| crystal | case | theory | remark | log10 of the uptake rate on Mo(110) over that on bare Al2O3 (250 °C) | log10 of the uptake rate on Mo(110) over that on bare Al2O3 (400 °C) |
|---|---|---|---|---|---|
| bare Mo(110) versus bare amorphous Al2O3 | initial uptake of MoCl5 after the inhibitor aniline (100 Pa; a layer with a one-molecule gap in each cell wherever it stays), 10 Pa precursor partial pressure | transition-state theory on rev-vdW-DF2//r2SCAN+rVV10 (no better than guessing on published processes) | this method missed its lab check on sticking probabilities; first steps on ideal surfaces, not a film's selectivity; one patch of a glass that a learned potential made; this approach missed its lab check on selectivity; uptake on Mo(110) may be too high; uptake on bare Al2O3 may be too high | 0.0 | 0.0 |